DFT results

* dissociative electron attachment to gas-phase AlH2(SiH3) yielding AlH(SiH3)⁻ + H: B2GP-PLYP-D3(BJ)//ωB97X-D3(BJ) (remark: not checked against measurements) thermochemical threshold energy at 0 K 2.05 eV
* H⁻ formation from gaseous CF3CH2OCF2CHF2 by electron-induced ion-pair dissociation, leaving CHF2CF2OCHCF3⁺, parent molecule: 1,1,2,2-tetrafluoroethyl 2,2,2-trifluoroethyl ether: ωB97M-V//ωB97X-D3(BJ) (remark: not checked against measurements) thermochemical threshold energy at 0 K 11.78 eV
* gas-phase dissociative electron attachment e⁻ + 4-ClC6H4NH2 → C6H6N (SMILES Nc1cc[c]cc1) + Cl⁻, parent molecule: 4-chloroaniline: PBE0-D3(BJ)//ωB97X-D3(BJ) (remark: not checked against measurements) thermochemical threshold energy at 0 K 0.67 eV
* I⁻ formation from gaseous AsI3 by electron-induced ion-pair dissociation, leaving AsI2⁺: PBE0-D3(BJ)//ωB97X-D3(BJ) (remark: not checked against measurements) thermochemical threshold energy at 0 K 7.00 eV
* the gas-phase dissociative ionization e⁻ + EtOH → CH2OH⁺ + CH3 + 2 e⁻, parent molecule: ethanol: PBE0-D3(BJ)//ωB97X-D3(BJ) thermochemical threshold energy at 0 K 11.22 eV
* gas-phase dissociative ionization e⁻ + GaMe(CF3) → GaMe + CF3⁺ + 2 e⁻: r2SCAN-D4//ωB97X-D3(BJ) (remark: not checked against measurements) thermochemical threshold energy at 0 K 10.58 eV
* the gas-phase dissociative electron attachment e⁻ + SiCl3(NMe2) → SiCl2(NMe2) + Cl⁻: r2SCAN-D4//ωB97X-D3(BJ) (remark: not checked against measurements) thermochemical threshold energy at 0 K 1.01 eV
* gas-phase electron-impact dissociative ionization e + TeHI → TeH⁺ + I + 2e: B2GP-PLYP-D3(BJ)//ωB97X-D3(BJ) (remark: not checked against measurements) thermochemical threshold energy at 0 K 10.54 eV
* reaction AlH2(CF3)(g) + e⁻ → AlH2⁺(g) + CF3⁻(g) + e⁻: CCSD(T)//ωB97X-D3(BJ) (remark: not checked against measurements) thermochemical threshold energy at 0 K 8.76 eV
* O⁻ formation from gaseous TeO(OH)2 by electron-induced ion-pair dissociation, leaving Te(OH)2⁺: CCSD(T)//ωB97X-D3(BJ) (remark: not checked against measurements) thermochemical threshold energy at 0 K 11.21 eV
* gas-phase dissociative electron attachment e⁻ + AlMeCl → AlCl + CH3⁻: B2GP-PLYP-D3(BJ)//ωB97X-D3(BJ) (remark: not checked against measurements) thermochemical threshold energy at 0 K 1.48 eV
* the gas-phase dissociative ionization e⁻ + InH2(SiMe3) → InH(SiMe3) + H⁺ + 2 e⁻: ωB97M-V//ωB97X-D3(BJ) (remark: not checked against measurements) thermochemical threshold energy at 0 K 16.45 eV
* dissociative electron attachment to gas-phase SiF2Br2 yielding SiF2Br⁻ + Br: B2GP-PLYP-D3(BJ)//ωB97X-D3(BJ) (remark: not checked against measurements) thermochemical threshold energy at 0 K 1.35 eV
* H⁻ formation from gaseous SbH2(NH2) by electron-induced ion-pair dissociation, leaving SbH(NH2)⁺: B2GP-PLYP-D3(BJ)//ωB97X-D3(BJ) (remark: not checked against measurements) thermochemical threshold energy at 0 K 9.27 eV
* gas-phase dissociative electron attachment e⁻ + SiCl3(OSiMe3) → SiCl2(OSiMe3)⁻ + Cl: B2GP-PLYP-D3(BJ)//ωB97X-D3(BJ) (remark: not checked against measurements) thermochemical threshold energy at 0 K 2.29 eV
* dissociative electron attachment to gas-phase FCN yielding CF⁻ + N, parent molecule: cyanogen fluoride: ωB97M-V//ωB97X-D3(BJ) (remark: not checked against measurements) thermochemical threshold energy at 0 K 6.78 eV
* H⁻ formation from gaseous YH2(OH) by electron-induced ion-pair dissociation, leaving YH(OH)⁺: PBE0-D3(BJ)//ωB97X-D3(BJ) (remark: not checked against measurements) thermochemical threshold energy at 0 K 8.14 eV
* F⁻ formation from gaseous CoOF by electron-induced ion-pair dissociation, leaving CoO⁺: r2SCAN-D4//ωB97X-D3(BJ) (remark: not checked against measurements) thermochemical threshold energy at 0 K 10.57 eV
* gas-phase electron-impact dissociative ionization e + SiCl(NH2)2 → Si(NH2)2⁺ + Cl + 2e: PBE0-D3(BJ)//ωB97X-D3(BJ) (remark: not checked against measurements) thermochemical threshold energy at 0 K 11.00 eV
* gas-phase dissociative ionization e⁻ + GaBr3(PMe3) → GaBr2(PMe3) + Br⁺ + 2 e⁻: B2GP-PLYP-D3(BJ)//ωB97X-D3(BJ) (remark: not checked against measurements) thermochemical threshold energy at 0 K 15.58 eV
* EI fragmentation ReO3(NH2) + e⁻ → [NH2]⁺ + ReO3 + 2e⁻ (gas phase): ωB97M-V//ωB97X-D3(BJ) (remark: not checked against measurements) thermochemical threshold energy at 0 K 15.04 eV
* the gas-phase dissociative ionization e⁻ + In(allyl)2 → In(allyl)⁺ + allyl + 2 e⁻: B2GP-PLYP-D3(BJ)//ωB97X-D3(BJ) (remark: not checked against measurements) thermochemical threshold energy at 0 K 7.12 eV
* the gas-phase dissociative ionization e⁻ + Pd(O2CH)2 → Pd(O2CH) + O2CH⁺ (rearranged) + 2 e⁻: ωB97M-V//ωB97X-D3(BJ) (remark: not checked against measurements) thermochemical threshold energy at 0 K 10.71 eV
* the gas-phase dissociative ionization e⁻ + CF2=CFCH=CH2 → C2F3 + C2H3⁺ + 2 e⁻, parent molecule: 1,1,2-trifluoro-1,3-butadiene: ωB97M-V//ωB97X-D3(BJ) thermochemical threshold energy at 0 K 13.82 eV